clean Si(001)-(2×1) apart from the reaction site, reaction PH2* → PH* + H* (decomposition of an adsorbed fragment; the group's H moves to a surface Si atom that is three or more bonds from its site, and its P atom bonds to a surface Si atom that is bonded to its site) at neighbouring atoms of two dimers in one row (Si-PH2 and Si-H), 2.36 nm² supercell by r2SCAN+rVV10 (remark: not checked against measurements; a state with two lone dangling bonds may have a lower, spin-polarized form; the reference surface isn't in its lowest form) → net energy change on reaction, ΔE -1.15 eV